Calculated properties

Ge in place of one Al atom 4.0 Å below the Al-terminated Al3Ti(110) surface / RPBE on rescaled rev-vdW-DF2 geometries (remark: the same calculation in rev-vdW-DF2 missed its lab check on pure metals) / substitutional formation energy E_form (Ge supplied by solid germanium, Al removed to solid aluminum): -0.14 eV
clean (111) facet of Cu, reaction [C5H7O2]* + Zr(NMe2)4 → NMe2* + [C5H7O2]Zr(NMe2)3* (Zr(NMe2)4 = tetrakis(dimethylamido)zirconium) at a full inhibitor layer of acetylacetone (enol) (bound by Hacac → C5H7O2* + ½ H2; 2.7 per nm²), 1.48 nm² slab cell, gas phase at 10 Pa / transition-state theory on optB88-vdW//r2SCAN+rVV10 (remark: not checked against measurements; a product has no bond to the surface, and might desorb; from a constrained structure, not a true saddle; the product can fall back, so it assumes a further step that takes 1 s; with estimated vibrations) / base-10 logarithm of the per-site net rate in s⁻¹ at 150 °C, assuming no competing reactions: 0.1 / base-10 logarithm of the per-site net rate in s⁻¹ at 250 °C, assuming no competing reactions: -1.1 / base-10 logarithm of the per-site net rate in s⁻¹ at 350 °C, assuming no competing reactions: -2.4
reaction Mo((CH3)3CN)2Cl2* + AlH2* → Mo((CH3)3CN)2Cl* + AlH2Cl* on Mo(110) / RPBE//rev-vdW-DF2 (remark: this method puts whole depositions too far uphill) / energy of reaction with all species adsorbed separately: -0.19 eV
a-InGaZnO (In:Ga:Zn = 1:4:1), O atom (bonded to 2 Ga and 2 Zn at 1.88 to 2.07 Å), undefected host, quenched structure no. 2 / LAK on r2SCAN geometries (remark: such values missed their lab check; a learned potential made the glass) / ¹⁷O quadrupole coupling C_Q (eQV_zz/h): -2.83 MHz